| compound | space group | case | functional | remark | result |
|---|---|---|---|---|---|
| VW2GeSi5 | I4mm | neutral Ge-on-Si antisite defect (Ge_Si) (site 3 of 5), supercell of 36 atoms | DFT-PBEsol | - | N(E) within ~0.4 eV of EF 0.263 states/eV per atom |
| La2PtAuZn4 | Amm2 | - | DFT-r2SCAN | - | N(E) within ~0.4 eV of EF 0.540 states/eV per atom |
| ordered Hf0.5Ti0.5SSe | Pm | - | rev-vdW-DF2 | - | N(E) within ~0.4 eV of EF 0.224 states/eV per atom |
| φ-AgIn2 | I4/mcm | substitutional vanadium impurity at the In site, 1 of 16 replaced | DFT-HSE06 | - | N(E) within ~0.4 eV of EF 0.363 states/eV per atom; spin polarization P close to the Fermi level 5.11 %; net μ_spin per cell 3.302 μB; largest single-site spin moment (m_max) 3.076 μB |
| AlB2NSb2 | Cm | - | vdW-DF3-opt1 | doubtful: the average over energy may be far from the value at the Fermi level itself, and can even change the other way | N(E) within ~0.4 eV of EF 0.090 states/eV per atom |
| Ta6Zn7 | R-3m | - | r2SCAN+D3(BJ)+SOC | - | N(E) within ~0.4 eV of EF 0.497 states/eV per atom |
| TaV5Ni2 | P-4m2 | - | DFT-r2SCAN | - | N(E) within ~0.4 eV of EF 1.254 states/eV per atom; enthalpy of mixing ΔH_mix from the Pm-3n end members Ta3Ni and V3Ni 26.63 meV per atom |
| VMo7 | P4/mmm | - | BEEF-vdW | - | N(E) within ~0.4 eV of EF 0.577 states/eV per atom |
| VNi6In | P4/mmm | neutral In-on-Ni antisite (next to 8 Ni and 4 V), 32-atom cell | DFT-r2SCAN | - | N(E) within ~0.4 eV of EF 0.772 states/eV per atom |
| Sc6ZrS8 | Fm-3m | neutral N in an interstitial position (N_i), supercell of 30 atoms | MS0 | - | N(E) within ~0.4 eV of EF 0.401 states/eV per atom |
| Au2Pd3Sn2 | C2/m | - | HSE12s | - | N(E) within ~0.4 eV of EF 0.296 states/eV per atom |
| LaPtAlO6 | P312 | neutral native Pt interstitial (Pt_i), supercell of 27 atoms | MS2 | - | N(E) within ~0.4 eV of EF 0.459 states/eV per atom |
| BaSrMgTaO6 | F-43m | - | DFT-PBEsol | - | N(E) within ~0.4 eV of EF 0.686 states/eV per atom |
| PaP2 | P4/nmm | - | EV93 | - | N(E) within ~0.4 eV of EF 0.742 states/eV per atom |
| Mg9CdAu6 | P1 | middle pair | DFT-r2SCAN | doubtful | N(E) within ~0.4 eV of EF 0.308 states/eV per atom; binding energy Eb of the defect pair (negative for attraction) 0.095 eV |
| MnFe9Co2 | P4/mmm | neutral Mn-on-Fe antisite defect (MnFe) (site 4 of 4), supercell of 24 atoms | BEEF-vdW | - | N(E) within ~0.4 eV of EF 1.002 states/eV per atom; spin polarization P close to the Fermi level 9.17 %; net μ_spin per cell 56.18 μB; largest single-site spin moment (m_max) 2.777 μB |
| Ag4Zn3 | P6/mmm | - | r2SCAN+SOC | doubtful: the cell's symmetry or starting geometry may have kept it from a lower structure | N(E) within ~0.4 eV of EF 0.317 states/eV per atom |
| ZrNb3C3 | R3m | Hf substituting for Zr, 1 in 4 | DFT-r2SCAN | - | N(E) within ~0.4 eV of EF 0.520 states/eV per atom |
| Sr2Pt4Ga3Sb | P-4m2 | neutral Sb-on-Ga antisite (4-fold site), 30-atom cell | DFT-HSE06 | - | N(E) within ~0.4 eV of EF 0.316 states/eV per atom |
| Co4InSe8 | F-43m | substitutional Bi impurity at the In site (BiIn), 1 of 4 replaced | DFT-r2SCAN | - | N(E) within ~0.4 eV of EF 0.532 states/eV per atom |
| MgZnGaAl2 | I4mm | substitutional Pb impurity at the Mg site (PbMg), 1 of 5 replaced | r2SCAN+SOC | - | N(E) within ~0.4 eV of EF 0.226 states/eV per atom |
| Y7Ni2Te2 | Imm2 | - | DFT-HSE06 | - | N(E) within ~0.4 eV of EF 0.639 states/eV per atom |
| Ba2CuO3 | Immm | substitutional Nb impurity at the Cu site (NbCu), 1 of 5 replaced | r2SCAN+rVV10+SOC | - | N(E) within ~0.4 eV of EF 0.156 states/eV per atom |
| ordered LaPt2Sn0.5Si1.5 | C222 | substitutional Ge impurity at the Si site (GeSi) (5-fold site), 1 of 9 replaced | DFT-r2SCAN | - | N(E) within ~0.4 eV of EF 0.464 states/eV per atom |
| Zr4SiC2 | P2_1/m | neutral Si-on-C antisite defect (SiC), supercell of 28 atoms | DFT-PBEsol | - | N(E) within ~0.4 eV of EF 0.479 states/eV per atom |
| Y4AsP2Se | P2/m | - | DFT-r2SCAN | - | N(E) within ~0.4 eV of EF 0.224 states/eV per atom |
| Ni3Ge2 | P2/c | substitutional As impurity at the Ge site (AsGe) (6-fold site), 1 of 12 replaced | MS-PBEl | - | N(E) within ~0.4 eV of EF 0.503 states/eV per atom |
| Ca3Pt2Ni7 | R-3m | - | DFT-r2SCAN | - | N(E) within ~0.4 eV of EF 0.804 states/eV per atom; spin polarization P close to the Fermi level -39.72 %; largest single-site spin moment (m_max) 0.445 μB |
| ZrCu7Al5 | C2 | neutral Cu vacancy (site 1 of 3), 26-atom cell | DFT-HSE06 | - | N(E) within ~0.4 eV of EF 0.258 states/eV per atom |
| Co4Al3Ge | Pmmm | neutral vacancy on the Co sublattice (VCo) (next to 6 Al, 6 Co and 2 Ge), supercell of 32 atoms | DFT (LDA) | - | N(E) within ~0.4 eV of EF 0.576 states/eV per atom; spin polarization P close to the Fermi level 5.65 %; net μ_spin per cell 1.843 μB; largest single-site spin moment (m_max) 0.293 μB |
| Zr2AlN | R-3m | - | v2-sregTM | - | N(E) within ~0.4 eV of EF 0.395 states/eV per atom |
| Pd13Au3 | Amm2 | Li substituting for Pd (site 1 of 7), 1 in 26 | DFT-HSE06 | - | N(E) within ~0.4 eV of EF 0.923 states/eV per atom |